DFT results

Calculations on WMo10 [C2/m] with HSE06 hybrid DFT yield a theoretical band gap of 0.00 eV.
With r2SCAN meta-GGA, we obtain for a substitutional Ni impurity at the Al site in titanite-type CaAlSiO4F (1 of 6 replaced) a net spin moment of the cell of 3 μB and a largest spin moment on one atom of 2.083 μB.
With r2SCAN meta-GGA, we obtain for Li3CuCl4(11-20) surface [R3m] (slab thickness = 3.8 Å) an electron affinity of 2.15 eV.
Calculations on V2CS [R-3m] with DFT-LDA yield a density of states within about 0.4 eV of the Fermi level of 0.708 states/eV per atom.